Computed values

## tetragonal ZnAg2Cl4 (I-4, No. 82)
DFT (PBEsol) results
B0: 13 GPa

## orthorhombic Al2GaB2N5 (Imm2, No. 44)
r2SCAN0 results
computed electronic band gap: 5.1 eV